Computed values

Crystal	Space group	Theory	Remark	Result
YTiAu2Ge2	P3m1	MACE-MPA-0 (machine-learned potential)	-	GH 38.34 GPa; VRH Young's modulus 100.9 GPa; elastic stiffness constant C11 157.5 GPa; elastic stiffness constant C12 90.95 GPa; elastic stiffness constant C13 63.75 GPa; elastic stiffness constant C33 104.4 GPa
LaTeF	P-6m2	PET-MAD-S 1.6 (machine-learned potential)	-	GH 37.54 GPa; VRH Young's modulus 96.10 GPa; relative energy vs. the P63/mmc polymorph -3.37 meV per atom; νH 0.280; speed of sound (longitudinal, polycrystalline) 4.344 km/s; vt (polycrystal) 2.402 km/s
GeGaAsTe	P3m1, no. 156	PET-OMAD-S+D3(BJ) (machine-learned potential)	doubtful: it relaxed to a cell whose proportions differ from the given one's by over 8%	GH 23.94 GPa; VRH Young's modulus 60.22 GPa; elastic stiffness constant C11 98.63 GPa; elastic stiffness constant C12 29.30 GPa; elastic stiffness constant C13 29.63 GPa; elastic stiffness constant C33 38.83 GPa
In4HgAs4S	R3m, no. 160	SevenNet-0+D3(BJ) (machine-learned potential)	-	GH 16.63 GPa; VRH Young's modulus 44.98 GPa; elastic stiffness constant C11 75.97 GPa; elastic stiffness constant C12 39.89 GPa; elastic stiffness constant C13 37.19 GPa; elastic stiffness constant C33 75.56 GPa
Bi2In2CoAg	F222, no. 22	PET-OMat-S (machine-learned potential)	-	GH 16.51 GPa; VRH Young's modulus 45.49 GPa; νH 0.378; speed of sound (longitudinal, polycrystalline) 2.928 km/s; vt (polycrystal) 1.297 km/s; Debye temperature derived from elastic moduli 153.3 K
AlNiTa4	I422, no. 97	MACE-MPA-0 (machine-learned potential)	-	GH 63.89 GPa; VRH Young's modulus 173.7 GPa; elastic stiffness constant C11 303.9 GPa; elastic stiffness constant C12 190.1 GPa; elastic stiffness constant C13 148.0 GPa; elastic stiffness constant C33 284.6 GPa
Cu3Al2GaS6	C2/m	PET-OMAD-S (machine-learned potential)	-	GH 20.16 GPa; VRH Young's modulus 55.67 GPa; highest phonon frequency at q = 0 for the cell used in the calculation 461.1 cm^-1; formation energy referenced to the R-3m phases of CuGaS2 and CuAlS2 1.159 meV per atom; νH 0.381; speed of sound (longitudinal, polycrystalline) 5.252 km/s
AlRuTa2	Immm, no. 71	MACE-MPA-0 (machine-learned potential)	-	GH 81.57 GPa; VRH Young's modulus 216.9 GPa; νH 0.330; speed of sound (longitudinal, polycrystalline) 5.053 km/s; vt (polycrystal) 2.546 km/s; Debye temperature derived from elastic moduli 336.2 K
Li4OI2	I4/mmm, no. 139	PBEsol	-	GH 16.94 GPa; VRH Young's modulus 41.15 GPa; elastic stiffness constant C11 63.79 GPa; elastic stiffness constant C12 18.68 GPa; elastic stiffness constant C13 15.10 GPa
antifluorite lithium sulphide	Fm-3m, no. 225	PET-OMAD-S (machine-learned potential)	-	GH 31.25 GPa; VRH Young's modulus 73.42 GPa; elastic stiffness constant C11 78.80 GPa; elastic stiffness constant C12 17.05 GPa; elastic stiffness constant C44 31.50 GPa; νH 0.175
Sn2ZnMnO6	R3, no. 146	rigid-ion Morse (force field)	-	GH 61.52 GPa; VRH Young's modulus 160.8 GPa; elastic stiffness constant C11 275.4 GPa; elastic stiffness constant C12 110.8 GPa; elastic stiffness constant C13 75.41 GPa; elastic stiffness constant C33 201.7 GPa
Ti2NiPd5	I4/mmm	PET-OMat-S (machine-learned potential)	-	GH 88.79 GPa; VRH Young's modulus 228.2 GPa; highest phonon frequency at q = 0 for the cell used in the calculation 249.4 cm^-1; formation energy referenced to the Pm-3m phases of TiNi3 and TiPd3 27.18 meV per atom; νH 0.285; speed of sound (longitudinal, polycrystalline) 5.499 km/s
AlGa6La	P4/mmm, no. 123	PET-MAD-S 1.6 (machine-learned potential)	-	GH 24.91 GPa; VRH Young's modulus 67.06 GPa; elastic stiffness constant C11 95.80 GPa; elastic stiffness constant C12 67.59 GPa; elastic stiffness constant C13 50.61 GPa; elastic stiffness constant C33 125.5 GPa
CaLiP	P4/nmm, no. 129	PET-MAD-S 1.6 (machine-learned potential)	-	GH 36.85 GPa; VRH Young's modulus 88.60 GPa; elastic stiffness constant C11 108.8 GPa; elastic stiffness constant C12 19.01 GPa; elastic stiffness constant C13 33.82 GPa; elastic stiffness constant C33 63.12 GPa
PbIn2CaCl6	R3, no. 146	PET-MAD-S 1.6 (machine-learned potential)	-	GH 4.71 GPa; VRH Young's modulus 13.05 GPa; elastic stiffness constant C11 29.05 GPa; elastic stiffness constant C12 22.11 GPa; elastic stiffness constant C13 13.76 GPa; elastic stiffness constant C33 19.99 GPa
Sn2CuBa	R-3m, no. 166	MACE-MPA-0 (machine-learned potential)	-	GH 17.96 GPa; VRH Young's modulus 46.13 GPa; elastic stiffness constant C11 65.89 GPa; elastic stiffness constant C12 20.36 GPa; elastic stiffness constant C13 23.68 GPa; elastic stiffness constant C33 54.34 GPa